DFT results

DFT-r2SCAN predicts that Ti solute in hexagonal tungsten carbide [#187] (chemical potentials bounded by the elemental phases or spontaneous vacancy formation, competing compounds not considered) (remark: this method missed its lab check; may not be converged with the cell's size; this route is in doubt) has an equilibrium activation energy Q for diffusion via W vacancies in the W-rich limit, measured from its lowest-energy site of 9.96 eV and a C-rich equilibrium activation enthalpy of diffusion via V_W, with its most stable site as the zero of energy of 9.50 eV.